DFT results

The reaction [C2F3O2]* + HfCl4 → Cl* + [C2F3O2]HfCl3* at a full inhibitor layer of CF3COOH (bound by CF3COOH → C2O2F3* + ½ H2; 6.3 per nm²) on clean Ru(0001) surface (surface cell area 1.57 nm²) was studied in r²SCAN+rVV10 (remark: not checked against measurements; a higher saddle may lie on the way; from a constrained structure, not a true saddle), where its E_TS relative to the separated reactants equals 1.30 eV and its E_TS − E_IS, with the adsorbed state as initial state (IS) equals 1.65 eV. Within HSE06-D3(BJ)//r²SCAN+rVV10, the reaction O-H* + Ru(EtCp)2 → O-Ru(EtCp)* + EtCpH (Ru(EtCp)2 = bis(ethylcyclopentadienyl)ruthenium) at a full inhibitor layer of trimethoxy(propyl)silane (bound by Si(nPr)(OMe)3 + H* → SiC5H13O2* + CH4O; 2.8 per nm²), less one molecule per cell, on a-SiO2 with a surface OH coverage of 4.1 per nm² (surface cell area 1.45 nm²) (remark: not checked against measurements; one patch of a glass that a learned potential made; the slab has a lower form) is found to have an E_TS relative to the separated reactants of 1.77 eV, an E_TS − E_IS, with the adsorbed state as initial state (IS) of 2.61 eV, an energy of the adsorbed products relative to the separated reactants of 1.00 eV and a reaction energy from the separated reactants to the separated products of 2.16 eV. Within rev-vdW-DF2//r²SCAN+rVV10, the reaction [C5H7O2]* + WF6 → F* + [C5H7O2]WF5 at a full inhibitor layer of acetylacetone (enol) (bound by Hacac + NH2* → C5H7O2* + NH3; 3.4 per nm²) on non-crystalline Si3N4 with 4.3 surface NH2 and 4.3 surface NH per square nanometer (surface cell area 1.16 nm²) (remark: not checked against measurements; a higher saddle may lie on the way; an unconfirmed saddle; its edge-sharing tetrahedra may be unusually reactive; one patch of a glass that a learned potential made; the slab has a lower form) is found to have an E_TS relative to the separated reactants of 2.83 eV. Within optB88-vdW//r²SCAN+rVV10, the reaction TaCl5 → TaCl4* + Cl* at a full inhibitor layer of butanethiol (bound by BuSH → C4H9S* + ½ H2; 5.9 per nm²), less one molecule per cell, on bare Mo(110) (1.54 nm² cell) (remark: not checked against measurements; the top may be a constrained point on the way into the layer) is found to have an E_TS relative to the separated reactants of -0.22 eV. Within rev-vdW-DF2//r²SCAN+rVV10, the reaction [C11H19O2]* + MoO2Cl2 → Cl* + [C11H19O2]MoO2Cl* at a full inhibitor layer of 2,2,6,6-tetramethyl-3,5-heptanedione (enol) (bound by Hthd + OH* → C11H19O2* + H2O; 1.8 per nm²), less one molecule per cell, on amorphous Al2O3 with 7.2 OH per nm² (1.11 nm² cell) (remark: not checked against measurements; one patch of a glass that a learned potential made; the slab has a lower form) is found to have an E_TS relative to the separated reactants of -0.09 eV and an E_TS − E_IS, with the adsorbed state as initial state (IS) of 1.37 eV. Within rev-vdW-DF2//r²SCAN+rVV10, the reaction MoCl5 → MoCl5* (between the inhibitors) at a full inhibitor layer of butanethiol (bound by BuSH → C4H9S* + ½ H2; 6.1 per nm²), less one molecule per cell, on bare Cu(111) (1.48 nm² cell) (remark: not checked against measurements; the top may be a constrained point on the way into the layer) is found to have an E_TS relative to the separated reactants of -0.79 eV. The reaction Hf(NEtMe)4 → Hf(NEtMe)3* + NEtMe* (Hf(NEtMe)4 = tetrakis(ethylmethylamido)hafnium) at a full inhibitor layer of trimethoxy(propyl)silane (bound by Si(nPr)(OMe)3 → SiC5H13O2* + CH2O* + ½ H2; 2.0 per nm²) on clean W(110) surface (surface cell area 1.48 nm²) was studied in optB88-vdW//r²SCAN+rVV10 (remark: not checked against measurements; from a constrained structure, not a true saddle; the inhibitors move aside, over an unknown barrier), where its E_TS relative to the separated reactants equals 2.94 eV, its E_TS − E_IS, with the adsorbed state as initial state (IS) equals 4.21 eV and its E_TS(inhibited) − E_TS(uninhibited), each at its best site equals 5.63 eV. The reaction [C6H5S]* + Hf(NMe2)4 → NMe2* + [C6H5S]Hf(NMe2)3 (Hf(NMe2)4 = tetrakis(dimethylamido)hafnium) at a full inhibitor layer of benzenethiol (bound by PhSH + OH* → C6H5S* + H2O; 4.2 per nm²), less one molecule per cell, on a-HfO2 with a surface OH coverage of 6.7 per nm² (surface cell area 1.19 nm²) was studied in rev-vdW-DF2//r²SCAN+rVV10 (remark: not checked against measurements; from a constrained structure, not a true saddle; one patch of a glass that a learned potential made; the true top may be higher), where its E_TS relative to the separated reactants equals -0.49 eV and its E_TS − E_IS, with the adsorbed state as initial state (IS) equals 0.25 eV. The reaction MoOCl4 → MoOCl3* + Cl* at a full inhibitor layer of acetylacetone (enol) (bound by Hacac → C5H7O2* + ½ H2; 3.4 per nm²) on bare TiN(100) (1.78 nm² cell) was studied in optB88-vdW//r²SCAN+rVV10 (remark: not checked against measurements; its electronic state is in doubt), where its E_TS relative to the separated reactants equals -0.83 eV and its E_TS(inhibited) − E_TS(uninhibited), each at its best site equals 3.93 eV. Within rev-vdW-DF2 on r²SCAN+rVV10 geometries, the reaction Si-C + H2O → Si-OH + H-C of one molecule with one Si-C bond in amorphous Si28B24N54C8H10 cell representing SiBCN with 8 at.% H (one bond chosen as representative, 1.81 Å long, coordination 2 N + 2 C at the attacked Si and 2 B + 2 Si at the leaving C, angles to the bond at that C 81°, 104°, 132°) (remark: barely checked against measurements; the glass is a bond-switching model; other bonds change too; this glass's gap and easiest reactions may be those of defects; probably about 0.2 eV too low, to judge by coupled cluster on molecules; the attacked bond doesn't fully break) is found to have a ΔE‡ (relative to the separated gas molecule and glass) of 2.30 eV and a reaction barrier measured from the molecule's most stable state beside the bond of 3.01 eV.